Simulation summary

| formula | space group | functional | result |
|---|---|---|---|
| orthorhombic Ba₂MgPt₂ | #72 | r2SCAN | quadrupole coupling size (Mg) 6.90 MHz; highest NQR line (Mg) 2.05 MHz |
| orthorhombic PbBiFeTiO₆ | #44 | HSE06 | calculated least direct gap 3.44 eV; calculated band gap with spin-orbit coupling 2.61 eV |
| rhombohedral Y₈CTe₄S₃ | #166 | r2SCAN | permittivity at 633 nm (ε1) 4.3; permittivity at 633 nm (ε2) 8.8 |
| CsCdAlCl6 | P312 | r2SCAN+rVV10 | energy of formation -1.83 eV/atom |
| Nb2Ru5GaSi2 | P4/mbm | r2SCAN | nearest neighbours (Ru–Si) 2.31 Å; nearest neighbours (Ru–Ga) 2.58 Å; nearest neighbours (Nb–Si) 2.68 Å |
| Y6PTe5 | C2/m | r2SCAN+rVV10 | shear modulus 34.2 GPa; Young's modulus 87.5 GPa; Poisson ratio 0.28; density 5.93 g/cm³; hydrostatic bulk modulus 65.7 GPa; universal anisotropy index 1.4 |
| rhombohedral La₈GeBi₃Te₄ | #166 | r2SCAN+rVV10 | mean interband ε2 from 800 to 2500 nm 1.8 |
| monoclinic Na₂Sr₃NpO₆ | #12 | r2SCAN+U | sizes of spin moments (with spin-orbit coupling, Np) 2.51 μB; net spin moment (with spin-orbit coupling) 2.87 μB per formula unit |
| tetragonal SrZnAl₃ | #119 | r2SCAN | interband ε2 (3 eV) 22; interband ε2 (5 eV) 4.3 |
| monoclinic Tl₂AgPbBr₆ | #14 | r2SCAN+rVV10 | calculated band gap 0.00 eV |
| monoclinic SrAu₃Ge₂ | #12 | r2SCAN | resistivity times mean free path along worst axis 28.0 ×10⁻¹⁶ Ω m² |
| Li3MnTi2S6 | C2/m | r2SCAN | nearest neighbours (Ti–S) 2.43 Å; nearest neighbours (Li–S) 2.52 Å; nearest neighbours (Mn–S) 2.54 Å |
| tetragonal ScMoGe | #129 | r2SCAN | electrons per atom (filled shells, Ge 4p) 3.1; band centre from the Fermi level (filled shells, Ge 4p) -3.10 eV |
| tetragonal La₂Pd₄AuSb₃ | #115 | r2SCAN | permittivity at 633 nm (ε1) 3.3; permittivity at 633 nm (ε2) 15 |
| triclinic KSe₂I₄ | #1 | r2SCAN+rVV10 | energy of formation -0.44 eV/atom |
| triclinic RbLiCuBr₄ | #2 | r2SCAN+U+rVV10 | quadrupole coupling size (Li) 0.078 MHz; highest NQR line (Li) 0.042 MHz; field gradient Vzz (Cu) -12.4 ×10²¹ V/m²; field gradient's asymmetry (Cu) 0.06; quadrupole coupling size (Cu) 65.9 MHz; highest NQR line (Cu) 33.0 MHz |